Relaxed structures from a DFT study of P on Si's site next to Y on Hf's site in HfSiO4 (I41/amd)

They can include metastable forms, forms that only their symmetry keeps from distorting, and reference structures, such as a clean host or a free molecule. Many lattices were held, and may come from another functional. Learned potentials proposed many of the starting structures, and made any amorphous part.

A supercell with the defect (15 Hf, 64 O, 1 P, 15 Si and 1 Y atoms, charge -2), relaxed in r2SCAN:
96
Lattice="-6.5812 -6.5812 -5.9708 -6.5812 6.5812 5.9708 -6.5812 6.5812 -5.9708" pbc="T T T"
O -13.15 0.457 -10.671
Si -13.153 1.698 -9.66
O -14.375 1.707 -8.597
O -11.939 1.709 -8.59
Hf -9.851 1.631 -8.209
O -9.873 -2.867 -7.797
O -9.875 -0.44 -7.789
O -16.45 3.695 -7.788
O -9.862 3.66 -7.695
O -13.173 3.749 -7.101
Si -9.866 -1.656 -6.722
Hf -13.156 1.693 -6.698
Si -16.45 4.922 -6.726
Si -9.875 4.924 -6.694
O -11.091 1.61 -6.283
O -8.651 1.6 -6.277
O -11.087 -1.636 -5.655
O -17.65 4.897 -5.652
O -15.224 4.951 -5.658
O -8.664 -1.663 -5.631
O -11.1 4.943 -5.618
O -8.675 4.891 -5.611
Hf -6.579 5.044 -5.348
Hf -6.569 -1.677 -5.227
Si -9.875 1.624 -5.219
Hf -13.164 5.026 -5.183
O -6.576 2.864 -4.857
O -6.582 -3.702 -4.786
O -13.161 0.429 -4.822
O -6.582 0.426 -4.802
O -13.161 2.869 -4.792
O -13.157 7.107 -4.779
O -9.883 2.841 -4.153
O -16.478 6.947 -4.175
O -9.834 7.001 -4.165
O -9.882 0.409 -4.144
Si -6.577 1.678 -3.756
Hf -9.865 -1.662 -3.734
Si -13.162 1.635 -3.725
Hf -16.461 4.928 -3.738
Hf -9.861 4.924 -3.745
Si -13.145 8.429 -3.682
O -5.348 4.971 -3.353
O -7.854 -1.654 -3.281
O -5.461 -1.641 -3.328
O -11.949 4.949 -3.3
O -14.375 4.952 -3.316
O -7.809 4.971 -3.339
O -14.38 1.64 -2.661
O -11.936 1.626 -2.668
O -7.801 1.655 -2.688
O -5.363 1.668 -2.677
O -11.904 8.048 -2.635
O -14.389 8.086 -2.625
Si -6.573 4.978 -2.312
Si -6.624 -1.635 -2.224
Hf -9.883 1.628 -2.242
Hf -3.275 1.628 -2.238
Si -13.168 4.914 -2.229
Hf -9.874 8.198 -2.237
O -9.867 3.704 -1.856
O -9.857 6.138 -1.853
O -9.877 -0.45 -1.836
O -3.29 -0.4 -1.728
O -6.557 3.756 -1.254
O -13.184 3.7 -1.173
O -6.559 6.191 -1.217
O -13.142 10.287 -1.173
O -6.594 -0.417 -1.15
O -13.19 6.113 -1.131
Hf -6.577 1.655 -0.773
Si -9.878 4.921 -0.783
Hf -13.162 1.537 -0.726
Hf -13.159 8.139 -0.716
O -8.663 1.595 -0.371
O -11.073 1.645 -0.332
O -4.5 1.644 -0.346
O -2.074 1.686 -0.317
O -11.078 8.22 -0.324
O -8.652 8.226 -0.328
O -11.123 4.921 0.236
O -8.614 4.948 0.215
Hf -6.593 4.973 0.611
Si -9.855 1.586 0.735
Si -3.294 1.637 0.737
Si -9.862 8.262 0.751
O -6.588 2.864 0.946
O -9.804 2.748 1.841
O -3.331 2.842 1.827
O -9.861 7.096 1.849
O -9.852 9.489 1.802
Y -9.864 4.926 2.246
O -7.647 4.822 2.625
O -5.324 4.809 2.683
P -6.516 3.938 3.249
O -6.594 6.202 4.959

A supercell with the defect (15 Hf, 64 O, 1 P, 15 Si and 1 Y atoms, charge -2), relaxed in HSE06:
96
Lattice="-6.5812 -6.5812 -5.9708 -6.5812 6.5812 5.9708 -6.5812 6.5812 -5.9708" pbc="T T T"
O -13.151 0.46 -10.67
Si -13.154 1.698 -9.657
O -14.373 1.705 -8.593
O -11.942 1.705 -8.585
Hf -9.851 1.633 -8.208
O -9.87 -2.865 -7.798
O -9.873 -0.442 -7.791
O -16.45 3.698 -7.789
O -9.863 3.664 -7.698
O -13.173 3.75 -7.099
Si -9.865 -1.655 -6.723
Hf -13.156 1.693 -6.697
Si -16.45 4.923 -6.726
Si -9.876 4.925 -6.695
O -11.089 1.613 -6.284
O -8.654 1.602 -6.279
O -11.085 -1.635 -5.656
O -17.648 4.9 -5.651
O -15.227 4.95 -5.655
O -8.666 -1.663 -5.629
O -11.098 4.944 -5.615
O -8.677 4.895 -5.611
Hf -6.579 5.049 -5.352
Hf -6.567 -1.678 -5.228
Si -9.875 1.625 -5.218
Hf -13.165 5.024 -5.183
O -6.576 2.858 -4.86
O -6.582 -3.703 -4.784
O -13.16 0.43 -4.825
O -6.582 0.426 -4.805
O -13.161 2.864 -4.794
O -13.157 7.109 -4.78
O -16.475 6.948 -4.173
O -9.838 7.006 -4.162
O -9.882 0.412 -4.141
O -9.882 2.839 -4.15
Si -6.577 1.675 -3.755
Hf -9.864 -1.662 -3.734
Si -13.162 1.632 -3.725
Hf -16.462 4.929 -3.738
Hf -9.861 4.926 -3.746
Si -13.145 8.427 -3.682
O -5.349 4.972 -3.353
O -7.853 -1.653 -3.282
O -5.463 -1.644 -3.329
O -11.952 4.948 -3.304
O -14.372 4.952 -3.319
O -7.808 4.971 -3.34
O -14.377 1.637 -2.659
O -11.939 1.625 -2.666
O -7.798 1.654 -2.685
O -5.365 1.664 -2.675
O -14.388 8.093 -2.623
O -11.906 8.056 -2.631
Si -6.574 4.978 -2.312
Si -6.624 -1.637 -2.224
Hf -9.884 1.629 -2.241
Hf -3.275 1.627 -2.238
Si -13.167 4.916 -2.229
Hf -9.876 8.199 -2.236
O -9.87 3.707 -1.858
O -9.861 6.137 -1.856
O -9.878 -0.452 -1.838
O -3.292 -0.403 -1.733
O -6.559 3.759 -1.252
O -13.182 3.707 -1.168
O -6.561 6.187 -1.215
O -13.144 10.289 -1.18
O -6.595 -0.421 -1.146
O -13.187 6.114 -1.13
Hf -6.577 1.654 -0.77
Si -9.879 4.922 -0.784
Hf -13.162 1.537 -0.725
Hf -13.16 8.14 -0.714
O -8.666 1.599 -0.371
O -11.07 1.643 -0.333
O -4.497 1.645 -0.349
O -2.077 1.682 -0.32
O -11.075 8.22 -0.324
O -8.655 8.227 -0.329
O -11.119 4.922 0.239
O -8.617 4.948 0.215
Hf -6.594 4.971 0.606
Si -9.856 1.586 0.736
Si -3.295 1.638 0.737
Si -9.862 8.262 0.752
O -6.585 2.86 0.945
O -9.811 2.746 1.845
O -3.328 2.841 1.828
O -9.854 9.487 1.804
O -9.859 7.098 1.852
Y -9.864 4.926 2.246
O -7.646 4.814 2.616
O -5.325 4.801 2.677
P -6.516 3.933 3.242
O -6.593 6.208 4.971

A supercell with the defect (15 Hf, 64 O, 1 P, 15 Si and 1 Y atoms, charge -2), relaxed in PBEsol:
96
Lattice="-6.5812 -6.5812 -5.9708 -6.5812 6.5812 5.9708 -6.5812 6.5812 -5.9708" pbc="T T T"
O -13.152 0.451 -10.682
Si -13.154 1.696 -9.661
O -14.378 1.706 -8.589
O -11.937 1.705 -8.582
Hf -9.852 1.633 -8.209
O -9.873 -2.869 -7.805
O -9.876 -0.437 -7.798
O -16.453 3.696 -7.798
O -9.863 3.66 -7.707
O -13.172 3.746 -7.09
Si -9.865 -1.656 -6.722
Hf -13.156 1.69 -6.699
Si -16.45 4.923 -6.725
Si -9.876 4.926 -6.696
O -11.093 1.612 -6.293
O -8.648 1.604 -6.288
O -8.66 -1.663 -5.621
O -11.088 -1.634 -5.644
O -17.652 4.897 -5.64
O -11.103 4.945 -5.61
O -8.673 4.892 -5.604
O -15.223 4.951 -5.647
Hf -6.58 5.04 -5.345
Hf -6.569 -1.679 -5.227
Si -9.874 1.627 -5.219
Hf -13.164 5.023 -5.184
O -6.575 2.867 -4.867
O -6.582 -3.704 -4.799
O -13.16 0.431 -4.832
O -6.582 0.422 -4.81
O -13.161 2.875 -4.8
O -13.158 7.103 -4.789
O -16.478 6.949 -4.162
O -9.836 7 -4.155
O -9.881 0.409 -4.135
O -9.884 2.845 -4.142
Si -6.577 1.678 -3.757
Hf -9.867 -1.66 -3.734
Si -13.162 1.638 -3.725
Hf -16.46 4.929 -3.736
Hf -9.863 4.926 -3.744
Si -13.146 8.42 -3.685
O -5.346 4.971 -3.36
O -7.852 -1.657 -3.293
O -5.451 -1.647 -3.336
O -11.946 4.948 -3.309
O -14.377 4.952 -3.324
O -7.812 4.968 -3.347
O -14.382 1.639 -2.651
O -11.934 1.626 -2.658
O -7.803 1.656 -2.679
O -5.36 1.667 -2.669
O -11.905 8.044 -2.626
O -14.39 8.081 -2.617
Si -6.574 4.978 -2.309
Si -6.62 -1.638 -2.225
Hf -9.883 1.63 -2.241
Hf -3.276 1.628 -2.239
Si -13.167 4.91 -2.227
Hf -9.875 8.2 -2.237
O -9.867 3.703 -1.863
O -9.855 6.142 -1.86
O -9.876 -0.446 -1.844
O -3.293 -0.396 -1.741
O -13.182 3.694 -1.162
O -6.557 3.753 -1.242
O -6.561 6.194 -1.207
O -13.145 10.285 -1.161
O -6.594 -0.416 -1.142
O -13.188 6.113 -1.122
Hf -6.577 1.655 -0.776
Si -9.877 4.923 -0.78
Hf -13.162 1.528 -0.728
Hf -13.159 8.14 -0.719
O -8.66 1.599 -0.378
O -4.505 1.645 -0.356
O -11.075 1.645 -0.341
O -2.073 1.684 -0.328
O -11.08 8.221 -0.333
O -8.65 8.227 -0.338
O -11.124 4.923 0.249
O -8.611 4.949 0.229
Hf -6.592 4.974 0.62
Si -9.855 1.59 0.736
Si -3.296 1.637 0.737
Si -9.862 8.259 0.752
O -6.585 2.866 0.945
O -3.335 2.846 1.836
O -9.852 9.487 1.814
O -9.803 2.757 1.851
O -9.86 7.087 1.857
Y -9.863 4.926 2.247
O -7.656 4.832 2.62
O -5.328 4.823 2.674
P -6.521 3.935 3.248
O -6.592 6.191 4.954

A supercell with the defect (15 Hf, 64 O, 1 P, 15 Si and 1 Y atoms, charge -2), relaxed in RPBE:
96
Lattice="-6.5812 -6.5812 -5.9708 -6.5812 6.5812 5.9708 -6.5812 6.5812 -5.9708" pbc="T T T"
O -13.152 0.446 -10.676
Si -13.153 1.696 -9.664
O -14.381 1.707 -8.601
O -11.933 1.708 -8.594
Hf -9.852 1.633 -8.211
O -9.876 -2.874 -7.796
O -9.878 -0.434 -7.787
O -16.449 3.691 -7.788
O -9.866 3.657 -7.701
O -13.171 3.743 -7.1
Si -9.866 -1.657 -6.721
Hf -13.156 1.693 -6.7
Si -16.449 4.922 -6.725
Si -9.876 4.924 -6.697
O -11.097 1.61 -6.284
O -8.645 1.606 -6.278
O -11.092 -1.636 -5.65
O -17.655 4.89 -5.651
O -15.218 4.951 -5.656
O -8.658 -1.666 -5.631
O -11.107 4.945 -5.62
O -8.67 4.885 -5.614
Hf -6.58 5.04 -5.349
Hf -6.567 -1.68 -5.226
Si -9.875 1.626 -5.219
Hf -13.164 5.028 -5.183
O -6.575 2.873 -4.853
O -6.581 -3.701 -4.791
O -13.16 0.428 -4.822
O -6.581 0.418 -4.799
O -13.16 2.881 -4.789
O -13.158 7.103 -4.78
O -9.887 2.848 -4.152
O -16.484 6.947 -4.173
O -9.83 6.996 -4.166
O -9.88 0.404 -4.145
Si -6.577 1.678 -3.756
Hf -9.868 -1.661 -3.733
Si -13.162 1.639 -3.726
Hf -16.461 4.927 -3.736
Hf -9.862 4.925 -3.744
Si -13.146 8.426 -3.684
O -5.343 4.97 -3.352
O -7.853 -1.656 -3.284
O -5.444 -1.646 -3.325
O -11.942 4.95 -3.298
O -14.381 4.953 -3.313
O -7.815 4.969 -3.338
O -14.385 1.635 -2.662
O -11.931 1.623 -2.669
O -7.806 1.656 -2.688
O -5.356 1.665 -2.679
O -11.902 8.039 -2.638
O -14.393 8.075 -2.629
Si -6.574 4.977 -2.309
Si -6.618 -1.637 -2.226
Hf -9.882 1.629 -2.241
Hf -3.275 1.626 -2.24
Si -13.167 4.907 -2.226
Hf -9.874 8.2 -2.237
O -9.864 3.699 -1.851
O -9.878 -0.443 -1.833
O -9.854 6.145 -1.848
O -3.288 -0.396 -1.734
O -6.557 3.749 -1.252
O -6.592 -0.411 -1.153
O -13.181 3.685 -1.174
O -6.56 6.198 -1.217
O -13.148 10.278 -1.16
O -13.189 6.112 -1.129
Hf -6.577 1.656 -0.776
Si -9.876 4.922 -0.778
Hf -13.161 1.524 -0.732
Hf -13.159 8.139 -0.717
O -8.656 1.595 -0.369
O -4.507 1.641 -0.347
O -11.079 1.651 -0.331
O -2.069 1.689 -0.318
O -11.084 8.221 -0.324
O -8.646 8.223 -0.328
O -11.124 4.92 0.244
O -8.61 4.949 0.226
Hf -6.593 4.978 0.621
Si -9.855 1.592 0.736
Si -3.295 1.637 0.736
Si -9.862 8.256 0.751
O -6.587 2.871 0.952
O -9.796 2.764 1.839
O -3.341 2.849 1.827
O -9.861 7.079 1.845
O -9.849 9.487 1.805
Y -9.862 4.925 2.248
O -7.662 4.846 2.643
O -5.328 4.838 2.695
P -6.523 3.938 3.251
O -6.593 6.186 4.934
